formula	space group	case	theory	remark	result
gas-phase dissociation YCl2(OiPr)⁻ → YCl(OiPr) + Cl⁻	-	-	ωB97M-V//ωB97X-D3(BJ)	not checked against measurements	dissociation energy at 0 K 2.78 eV
ruthenium–iodine neutral-atom pair in isolation	-	energetically lowest electronic state obtained	scalar-relativistic r2SCAN	-	energy of the next electron configuration found above the lowest (1.8 Å apart) 0.60 eV; energy of the next electron configuration found above the lowest (2 Å apart) 0.50 eV; energy of the next electron configuration found above the lowest (2.2 Å apart) 0.24 eV; energy of the next electron configuration found above the lowest (2.4 Å apart) 0.08 eV
supported Cu_4 cluster on θ-TaN(0001) terminated by a complete NH layer at the next N positions	-	lowest-energy isomer identified, without surface reaction	PBEsol	the same calculation in r2SCAN+rVV10 missed its lab check; an idealized termination	binding energy per atom against isolated adatoms (positive if bound) 0.37 eV; energy to detach one atom as an isolated adatom 0.44 eV; energy per atom relative to the bulk metal 1.68 eV; binding energy per atom against free atoms (positive if bound) 2.40 eV; energy to split into adsorbed clusters of 2 and 2 atoms 1.66 eV
aqueous half-reaction [CoCl4(H2O)2]⁻ + e⁻ ⇌ [CoCl4]²⁻ + 2 H2O	-	-	LC-ωPBE-D3(BJ)/SMD//B3LYP-D4 with no outer waters and a literature proton hydration energy	the same calculation in ωB97M-V/SMD missed its lab check; the method's mean absolute error on like measurements is 0.44 V; a closed shell was kept, though an open one is lower; a structure keeps a stray imaginary mode	standard reduction potential vs SHE 2.21 V
surface reaction Ta((CH₃)₃CN)(ads) → Ta(ads) + (CH₃)₃CN(ads) on TaSi₂(101̄2) (Si termination)	-	-	rev-vdW-DF2	this method missed its lab check	activation barrier from the adsorbed reactant 1.14 eV
gas-phase dissociation Ta(NMe2)5⁻ → Ta(NMe2)4⁻ + NMe2	-	-	ωB97M-V//ωB97X-D3(BJ)	not checked against measurements; the ion is at best metastable	dissociation energy at 0 K 3.05 eV
isolated neutral Bi–Bi atom pair	-	lowest-lying state found, central collision (b = 0), energy in the centre-of-mass frame	scalar-relativistic MP2	not checked against measurements	distance of closest approach (at 300 eV) 1.100 Å
silicon (Si)	Fd3̄m	[100] tensile test at a constant confining pressure of 4 GPa, other stresses relaxed, stress and strain measured from the hydrostatically compressed state	PBEsol	-	true tensile stress (at 15% tensile strain) 20.7 GPa; true tensile stress (at 17.5% tensile strain) 23.7 GPa; true tensile stress (at 20% tensile strain) 26.0 GPa; true tensile stress (at 22.5% tensile strain) 26.8 GPa; true tensile stress (at 23.8% tensile strain) 26.6 GPa; true tensile stress (at 25% tensile strain) 25.6 GPa
adsorbed N₂H₄ on Rh(211)	-	-	optB88-vdW//rev-vdW-DF2	the same calculation in rev-vdW-DF2 missed its lab check	adsorption energy (negative if bound) -1.76 eV; formation energy (against NH3(g) and H2(g)) 0.13 eV
gallium nitride (GaN)	-	Feᵢ migration, path: the lowest for long-range travel within one plane, charge +2	r²SCAN	the supercell may bias an open shell's anisotropy; not checked against measurements	lowest principal value of the saddle's elastic dipole less the ground state's orientation average (positive if it expands the crystal) 0.6 eV; middle principal value of the saddle's elastic dipole less the ground state's orientation average (positive if it expands the crystal) 2.9 eV; highest principal value of the saddle's elastic dipole less the ground state's orientation average (positive if it expands the crystal) 6.3 eV
hydrogenated amorphous silicon carbonitride (SiCN:H) with 39% H (modelled as Si36N22C28H54)	-	one H2 molecule, at one cell's bottleneck, in a ring of 12 Si, 5 C and 7 N atoms, centred 1.75 Å from the nearest atom of the undisturbed glass, closest contact H to H 1.87 Å	PBE0-D3(BJ) on r2SCAN+rVV10 geometries	not checked against measurements; the glass is a bond-switching model	barrier to permeation (highest point of the easiest path through the glass, relative to the free gas) 0.55 eV; barrier to diffusion (highest point of the easiest path through the glass, relative to the lowest site) 0.71 eV
a-InGaZnO (In:Ga:Zn = 2:1:3)	-	In atom (neighbours O at 2.04, 2.05, 2.20, 2.24 and 2.34 Å; nearest metal In at 3.21 Å; 2.52 Å from the defect) at an O vacancy (charge +2; the missing O was bonded to 2 In and 2 Zn; nearest metals Zn at 2.5 Å, Zn at 2.5 Å, In at 2.5 Å, In at 3.0 Å and Zn at 3.1 Å)	r²SCAN	such values missed their lab check, which had only other elements; a learned potential made the glass	quadrupole coupling C_Q of ¹¹⁵In -394 MHz; field-gradient asymmetry η 0.43